Relaxed structures from a DFT study of these cases:
- the reaction Mn(CNCH3)* + CNCH3(g) → Mn(CNCH3)2* at a top Mn atom (originally bonded to 5 Cl) on MnCl2(10-14)
- the reaction Mn(CNCH3)2* + 2 Cl* → Mn vacancy + MnCl2(CNCH3)2(g) at a top Mn atom (originally bonded to 5 Cl) on MnCl2(10-14)
- the reaction Mn* + 2 Cl* → Mn vacancy + MnCl2(g) at a top Mn atom (originally bonded to 5 Cl) on MnCl2(10-14)
- the reaction Mn* + 2 Cl* + 2 CNCH3(g) → Mn vacancy + MnCl2(CNCH3)2(g) at a top Mn atom (originally bonded to 5 Cl) on MnCl2(10-14)
- the etch reaction MnCl2(s) + 2 CNCH3(g) → MnCl2(CNCH3)2(g) of bulk MnCl2 (R-3m)
- a top Mn atom (originally bonded to 5 Cl) carrying 1 CNCH3 on MnCl2(10-14)
- a top Mn atom (originally bonded to 5 Cl) carrying 2 CNCH3 on MnCl2(10-14)

They can include metastable forms and reference structures, such as a clean host or a free molecule. Learned potentials proposed many of the starting structures, and made any amorphous part.

A slab (4 C, 48 Cl, 6 H, 24 Mn and 2 N atoms, net moment 120 μB), relaxed in r2SCAN+rVV10 with the first 18 atoms held:
84
Lattice="13.1473 0 0 5.2802 12.0403 0 0 0 27.5" pbc="T T F"
Cl 13.055 0.14 6
Cl 2.979 2.147 6
Cl 6.051 4.154 6
Cl 9.121 6.161 6
Cl 12.193 8.168 6
Cl 15.264 10.174 6
Cl 8.175 0.903 6.336
Cl 11.246 2.909 6.336
Cl 14.317 4.916 6.336
Cl 4.241 6.923 6.336
Cl 7.312 8.93 6.336
Cl 10.383 10.937 6.336
Mn 10.707 0.38 6.488
Mn 13.779 2.386 6.488
Mn 3.703 4.393 6.488
Mn 6.774 6.4 6.488
Mn 9.845 8.407 6.488
Mn 12.916 10.414 6.488
Mn 8.03 1.115 8.816
Mn 11.115 3.111 8.824
Mn 14.181 5.135 8.816
Mn 4.097 7.189 8.84
Mn 10.199 11.177 8.84
Cl 10.538 0.643 8.931
Cl 5.557 1.582 8.867
Cl 13.606 2.648 8.931
Cl 8.633 3.575 8.858
Cl 3.53 4.682 8.921
Cl 11.686 5.57 8.857
Cl 6.595 6.691 8.924
Cl 14.747 7.587 8.867
Cl 9.649 8.689 8.924
Mn 7.142 9.187 8.866
Cl 12.723 10.687 8.921
Cl 4.684 9.618 8.957
Cl 7.738 11.611 8.956
Cl 9.118 6.167 11.33
Cl 7.979 1.231 11.367
Mn 5.502 1.647 11.412
Cl 3.045 2.185 11.372
Cl 11.033 3.236 11.395
Mn 8.566 3.66 11.385
Cl 6.088 4.184 11.364
Cl 14.095 5.228 11.367
Mn 11.635 5.666 11.384
Cl 4.02 7.242 11.389
Mn 14.709 7.664 11.413
Cl 12.15 8.145 11.363
Cl 15.203 10.13 11.373
Cl 10.179 11.267 11.388
Cl 7.113 9.235 11.469
Cl 13.091 0.085 11.647
Mn 4.632 9.762 11.585
Mn 7.626 11.719 11.585
Mn 8.947 6.427 13.727
Mn 2.962 2.369 13.803
Mn 5.935 4.397 13.788
Mn 12.016 8.372 13.787
Mn 15.067 10.279 13.804
Cl 5.55 1.917 13.924
Cl 8.48 3.911 13.931
Cl 11.44 5.846 13.931
Cl 14.442 7.729 13.926
Cl 4.219 9.601 14.038
Cl 7.941 12.032 14.038
Cl 10.211 0.639 14.123
Cl 13.74 2.945 14.121
Cl 3.643 4.599 14.462
Cl 6.662 6.619 14.484
Cl 9.688 8.598 14.482
Cl 12.751 10.553 14.461
Mn 12.271 1.34 14.957
C 5.406 11.848 16.049
H 6.245 8.937 16.125
H 7.734 9.911 16.121
C 11.309 2.813 16.273
N 6.002 10.936 16.429
C 6.768 9.764 16.608
N 10.716 3.719 16.68
H 8.966 4.771 16.711
H 10.459 5.745 16.717
C 9.98 4.846 17.104
H 6.901 9.565 17.67
H 9.956 4.876 18.192

A slab (4 C, 48 Cl, 6 H, 24 Mn and 2 N atoms, net moment 120 μB), relaxed in r2SCAN+rVV10 with the first 18 atoms held:
84
Lattice="13.1473 0 0 5.2802 12.0403 0 0 0 27.5" pbc="T T F"
Cl 13.055 0.14 6
Cl 2.979 2.147 6
Cl 6.051 4.154 6
Cl 9.121 6.161 6
Cl 12.193 8.168 6
Cl 15.264 10.174 6
Cl 8.175 0.903 6.336
Cl 11.246 2.909 6.336
Cl 14.317 4.916 6.336
Cl 4.241 6.923 6.336
Cl 7.312 8.93 6.336
Cl 10.383 10.937 6.336
Mn 10.707 0.38 6.488
Mn 13.779 2.386 6.488
Mn 3.703 4.393 6.488
Mn 6.774 6.4 6.488
Mn 9.845 8.407 6.488
Mn 12.916 10.414 6.488
Mn 8.03 1.116 8.815
Mn 11.114 3.113 8.822
Mn 14.181 5.131 8.812
Mn 4.093 7.192 8.839
Mn 10.197 11.183 8.839
Cl 10.544 0.641 8.931
Cl 5.558 1.581 8.86
Cl 13.605 2.64 8.93
Cl 8.635 3.574 8.856
Cl 3.532 4.678 8.917
Cl 11.686 5.568 8.852
Cl 6.592 6.701 8.925
Cl 14.748 7.584 8.858
Cl 9.644 8.696 8.925
Mn 7.141 9.192 8.869
Cl 12.724 10.686 8.918
Cl 4.685 9.631 8.993
Cl 7.725 11.618 8.991
Cl 9.121 6.16 11.327
Cl 7.99 1.225 11.356
Mn 5.52 1.642 11.408
Cl 3.064 2.169 11.363
Cl 11.039 3.227 11.392
Mn 8.571 3.655 11.389
Cl 6.098 4.179 11.355
Cl 14.098 5.216 11.352
Mn 11.639 5.66 11.382
Cl 4.018 7.217 11.382
Mn 14.704 7.646 11.408
Cl 12.15 8.137 11.357
Cl 15.211 10.105 11.365
Cl 10.201 11.258 11.384
Cl 7.105 9.252 11.481
Mn 4.622 9.731 11.622
Mn 7.657 11.719 11.622
Cl 13.088 0.093 11.857
Mn 8.948 6.418 13.73
Mn 3.011 2.383 13.803
Mn 5.958 4.406 13.785
Mn 12.006 8.345 13.788
Mn 15.038 10.24 13.804
Cl 5.584 1.922 13.914
Cl 8.491 3.909 13.935
Cl 11.447 5.826 13.921
Cl 14.43 7.695 13.916
Cl 10.188 0.575 14.042
Cl 13.809 2.945 14.044
Cl 4.188 9.518 14.049
Cl 8.029 12.032 14.05
Cl 6.655 6.644 14.429
Cl 3.678 4.61 14.481
Cl 9.683 8.588 14.468
Cl 12.728 10.52 14.475
Mn 12.423 1.115 14.59
C 5.49 11.708 15.873
C 11.494 2.518 16.096
H 6.305 8.824 16.32
H 7.796 9.793 16.323
N 6.053 10.843 16.393
N 10.907 3.393 16.576
H 10.457 5.384 16.558
C 6.796 9.699 16.75
H 9.112 4.291 16.976
C 10.178 4.481 17.101
H 6.85 9.613 17.833
H 10.414 4.601 18.158

A slab (4 C, 48 Cl, 6 H, 24 Mn and 2 N atoms, net moment 120 μB), relaxed in r2SCAN+rVV10 with the first 18 atoms held:
84
Lattice="13.1473 0 0 5.2802 12.0403 0 0 0 27.5" pbc="T T F"
Cl 13.055 0.14 6
Cl 2.979 2.147 6
Cl 6.051 4.154 6
Cl 9.121 6.161 6
Cl 12.193 8.168 6
Cl 15.264 10.174 6
Cl 8.175 0.903 6.336
Cl 11.246 2.909 6.336
Cl 14.317 4.916 6.336
Cl 4.241 6.923 6.336
Cl 7.312 8.93 6.336
Cl 10.383 10.937 6.336
Mn 10.707 0.38 6.488
Mn 13.779 2.386 6.488
Mn 3.703 4.393 6.488
Mn 6.774 6.4 6.488
Mn 9.845 8.407 6.488
Mn 12.916 10.414 6.488
Mn 8.03 1.115 8.814
Mn 11.111 3.111 8.822
Mn 14.182 5.133 8.813
Mn 4.091 7.192 8.839
Mn 10.195 11.179 8.839
Cl 10.543 0.64 8.931
Cl 5.556 1.579 8.861
Cl 13.604 2.642 8.931
Cl 8.633 3.573 8.855
Cl 3.532 4.678 8.918
Cl 11.685 5.567 8.851
Cl 6.591 6.703 8.924
Cl 14.747 7.586 8.857
Cl 9.646 8.694 8.925
Mn 7.144 9.195 8.868
Cl 12.722 10.685 8.918
Cl 4.687 9.63 8.988
Cl 7.725 11.621 8.987
Cl 9.118 6.16 11.327
Cl 7.986 1.225 11.356
Mn 5.515 1.645 11.41
Cl 3.061 2.174 11.368
Cl 11.035 3.228 11.392
Mn 8.567 3.655 11.385
Cl 6.095 4.181 11.357
Cl 14.094 5.219 11.353
Mn 11.633 5.663 11.381
Cl 4.02 7.221 11.383
Mn 14.707 7.649 11.405
Cl 12.149 8.138 11.355
Cl 15.211 10.108 11.363
Cl 10.196 11.261 11.384
Cl 7.107 9.252 11.481
Mn 4.624 9.735 11.619
Mn 7.652 11.721 11.617
Cl 13.085 0.093 11.837
Mn 8.951 6.417 13.73
Mn 3.006 2.38 13.807
Mn 5.952 4.403 13.785
Mn 12.004 8.346 13.783
Mn 15.037 10.236 13.802
Cl 5.58 1.92 13.917
Cl 8.489 3.907 13.933
Cl 11.442 5.826 13.923
Cl 14.428 7.696 13.915
Cl 10.184 0.576 14.044
Cl 13.801 2.944 14.049
Cl 4.188 9.524 14.048
Cl 8.018 12.031 14.051
Cl 6.659 6.637 14.436
Cl 3.672 4.607 14.483
Cl 9.682 8.588 14.47
Cl 12.728 10.518 14.474
Mn 12.401 1.136 14.619
C 5.475 11.725 15.887
C 11.47 2.548 16.105
H 6.29 8.835 16.288
H 7.782 9.804 16.293
N 6.04 10.854 16.392
N 10.89 3.428 16.584
H 10.521 5.435 16.629
C 6.785 9.704 16.726
H 9.109 4.382 16.898
C 10.169 4.521 17.108
H 6.848 9.601 17.808
H 10.329 4.581 18.183

A slab (4 C, 48 Cl, 6 H, 24 Mn and 2 N atoms, net moment 120 μB), relaxed in r2SCAN+rVV10 with the first 18 atoms held:
84
Lattice="13.1473 0 0 5.2802 12.0403 0 0 0 27.5" pbc="T T F"
Cl 13.055 0.14 6
Cl 2.979 2.147 6
Cl 6.051 4.154 6
Cl 9.121 6.161 6
Cl 12.193 8.168 6
Cl 15.264 10.174 6
Cl 8.175 0.903 6.336
Cl 11.246 2.909 6.336
Cl 14.317 4.916 6.336
Cl 4.241 6.923 6.336
Cl 7.312 8.93 6.336
Cl 10.383 10.937 6.336
Mn 10.707 0.38 6.488
Mn 13.779 2.386 6.488
Mn 3.703 4.393 6.488
Mn 6.774 6.4 6.488
Mn 9.845 8.407 6.488
Mn 12.916 10.414 6.488
Mn 8.026 1.118 8.815
Mn 11.113 3.113 8.826
Mn 14.179 5.137 8.816
Mn 4.093 7.191 8.84
Mn 10.198 11.179 8.84
Cl 10.534 0.646 8.931
Cl 5.555 1.585 8.867
Cl 13.605 2.651 8.93
Cl 8.63 3.577 8.855
Cl 3.528 4.683 8.921
Cl 11.685 5.572 8.858
Cl 6.591 6.691 8.924
Cl 14.743 7.59 8.864
Cl 9.648 8.691 8.925
Mn 7.141 9.187 8.869
Cl 12.722 10.688 8.921
Cl 4.681 9.617 8.953
Cl 7.739 11.612 8.951
Cl 9.115 6.174 11.331
Cl 7.976 1.235 11.368
Mn 5.498 1.646 11.41
Cl 3.043 2.19 11.374
Cl 11.029 3.237 11.397
Mn 8.561 3.666 11.379
Cl 6.081 4.186 11.366
Cl 14.093 5.23 11.369
Mn 11.634 5.666 11.383
Cl 4.015 7.248 11.388
Mn 14.706 7.667 11.407
Cl 12.145 8.149 11.367
Cl 15.195 10.133 11.377
Cl 10.174 11.269 11.389
Cl 7.108 9.238 11.469
Cl 13.085 0.089 11.627
Mn 4.628 9.769 11.582
Mn 7.618 11.723 11.581
Mn 8.94 6.434 13.726
Mn 2.957 2.365 13.805
Mn 5.931 4.397 13.79
Mn 12.013 8.374 13.79
Mn 15.07 10.281 13.809
Cl 5.545 1.916 13.925
Cl 8.476 3.915 13.927
Cl 11.437 5.848 13.927
Cl 14.441 7.732 13.923
Cl 4.219 9.605 14.036
Cl 7.934 12.031 14.035
Cl 10.207 0.643 14.147
Cl 13.737 2.947 14.144
Cl 3.638 4.597 14.459
Cl 6.661 6.615 14.506
Cl 9.69 8.592 14.508
Cl 12.752 10.554 14.463
Mn 12.222 1.412 15.018
H 6.215 8.998 16.067
H 7.702 9.975 16.084
C 5.363 11.91 16.092
C 11.247 2.91 16.28
N 5.969 10.986 16.427
C 6.739 9.813 16.57
N 10.657 3.817 16.686
H 8.898 4.858 16.724
H 10.385 5.842 16.677
C 9.92 4.949 17.096
H 6.876 9.585 17.626
H 9.916 5.008 18.183

A slab (4 C, 48 Cl, 6 H, 24 Mn and 2 N atoms, net moment 120 μB), relaxed in r2SCAN+rVV10 with the first 18 atoms held:
84
Lattice="13.1473 0 0 5.2802 12.0403 0 0 0 27.5" pbc="T T F"
Cl 13.055 0.14 6
Cl 2.979 2.147 6
Cl 6.051 4.154 6
Cl 9.121 6.161 6
Cl 12.193 8.168 6
Cl 15.264 10.174 6
Cl 8.175 0.903 6.336
Cl 11.246 2.909 6.336
Cl 14.317 4.916 6.336
Cl 4.241 6.923 6.336
Cl 7.312 8.93 6.336
Cl 10.383 10.937 6.336
Mn 10.707 0.38 6.488
Mn 13.779 2.386 6.488
Mn 3.703 4.393 6.488
Mn 6.774 6.4 6.488
Mn 9.845 8.407 6.488
Mn 12.916 10.414 6.488
Mn 8.018 1.14 8.824
Mn 11.108 3.124 8.828
Mn 14.178 5.128 8.832
Cl 11.694 5.579 8.835
Mn 4.091 7.164 8.831
Mn 7.146 9.199 8.842
Mn 10.208 11.189 8.84
Cl 10.538 0.654 8.925
Cl 5.535 1.587 8.895
Cl 13.611 2.649 8.936
Cl 8.636 3.582 8.863
Cl 3.522 4.663 8.931
Cl 6.586 6.698 8.921
Cl 14.752 7.577 8.865
Cl 9.645 8.704 8.92
Cl 4.668 9.619 8.897
Cl 12.722 10.701 8.918
Cl 7.735 11.645 8.93
Cl 6.096 4.151 11.344
Cl 9.108 6.177 11.303
Cl 12.177 8.178 11.312
Cl 15.223 10.146 11.337
Cl 7.989 1.227 11.363
Cl 11.05 3.256 11.391
Mn 8.574 3.663 11.418
Cl 14.074 5.235 11.401
Mn 11.602 5.709 11.361
Cl 4.016 7.246 11.383
Mn 14.696 7.668 11.414
Cl 7.085 9.283 11.401
Cl 10.174 11.262 11.395
Mn 5.48 1.665 11.458
Mn 4.613 9.717 11.462
Mn 7.666 11.775 11.511
Cl 13.022 0.133 11.577
Cl 3.047 2.136 11.677
Mn 8.901 6.476 13.724
Mn 11.958 8.456 13.732
Mn 5.958 4.404 13.779
Mn 15.026 10.399 13.764
Cl 8.498 3.961 13.924
Cl 11.439 5.937 13.885
Cl 14.475 7.855 13.922
Cl 5.746 1.835 13.981
Cl 4.334 9.758 13.951
Cl 7.607 11.831 13.988
Mn 12.814 0.27 14.13
Cl 3.616 4.522 14.164
Cl 10.399 0.607 14.257
Cl 6.584 6.671 14.321
Cl 9.63 8.689 14.307
Cl 12.699 10.64 14.348
Mn 3.336 2.069 14.409
C 13.281 2.414 14.414
N 13.492 3.404 14.975
H 14.122 5.35 15.089
C 13.811 4.542 15.749
C 5.427 11.853 16.23
H 12.928 4.84 16.312
H 14.63 4.265 16.415
Cl 2.992 2.024 16.685
N 5.971 11.585 17.214
H 7.082 10.268 18.313
C 6.783 11.315 18.336
H 7.658 11.963 18.27
H 6.227 11.522 19.249

A molecule (4 C, 2 Cl, 6 H, 1 Mn and 2 N atoms, net moment 5 μB), relaxed in r2SCAN+rVV10:
15
pbc="F F F"
Mn -0.617 0.036 1.21
Cl -2.338 1.455 1.521
Cl 0.227 -1.379 2.747
C 1.04 1.312 0.719
N 1.915 2.07 0.681
C 2.976 3.002 0.668
H 3.164 3.324 -0.355
H 3.872 2.535 1.075
H 2.704 3.863 1.277
C -1.258 -1.265 -0.374
N -1.749 -2.058 -1.062
C -2.366 -3.035 -1.872
H -1.792 -3.161 -2.789
H -2.399 -3.98 -1.331
H -3.378 -2.717 -2.116

A molecule (4 C, 2 Cl, 6 H, 1 Mn and 2 N atoms, net moment 3 μB), relaxed in r2SCAN+rVV10:
15
pbc="F F F"
Mn 0.001 -0.004 0.002
Cl 0.1 -2.151 0.506
Cl -0.097 2.142 -0.507
C -1.927 -0.135 -0.186
N -3.083 -0.213 -0.301
C -4.482 -0.301 -0.429
H -4.962 0.071 0.476
H -4.769 -1.34 -0.586
H -4.811 0.295 -1.28
C 1.927 0.128 0.186
N 3.084 0.206 0.296
C 4.481 0.307 0.43
H 4.892 -0.667 0.695
H 4.727 1.026 1.211
H 4.92 0.637 -0.512
